| crystal | case | functional | remark | result |
|---|---|---|---|---|
| a-HfO2 slab with 6.7 surface OH per nm² | reaction O-H* + MoO2Br2 → O-MoO2Br* + HBr, in-plane cell area 1.19 nm² | r²SCAN+rVV10 | one patch of a glass that a learned potential made | H-Br distance at the transition state (a bond that the reaction forms) 1.91 Å; Mo-O distance at the transition state (a bond that the reaction forms) 1.94 Å; O-H distance at the transition state (a bond that the reaction breaks) 1.06 Å; Mo-Br distance at the transition state (a bond that the reaction breaks) 3.40 Å; lower bound on the transition state's imaginary frequency 70 cm-1 |
| wurtzite ZnO(0001) with a bridging hydroxyl coverage of 5.6 OH/nm² | reaction O-H* + SnBr4 → O-SnBr3* + HBr (first ligand exchange), in-plane supercell area 1.08 nm² | r²SCAN+rVV10 | the polar slab has an unscreened field; the saddle covers only a later part of the step; the saddle may be that of another motion | H-Br distance at the transition state (a bond that the reaction forms) 1.43 Å; Sn-O distance at the transition state (a bond that the reaction forms) 1.90 Å; O-H distance at the transition state (a bond that the reaction breaks) 2.63 Å; Sn-Br distance at the transition state (a bond that the reaction breaks) 4.56 Å; lower bound on the transition state's imaginary frequency 198 cm-1 |
| OH-terminated α-cristobalite SiO2(101) with 4.9 OH nm⁻² as single silanols | reaction O-AlBr2* + H → O-AlBr* + HBr (ligand's removal by a hydrogen atom; following O-H* + AlBr3 → O-AlBr2* + HBr; the grafted Al is bonded to one O and one OH of the surface), A_cell = 1.63 nm² | r²SCAN+rVV10 | - | H-Br distance at the transition state (a bond that the reaction forms) 1.53 Å; Al-Br distance at the transition state (a bond that the reaction breaks) 2.91 Å |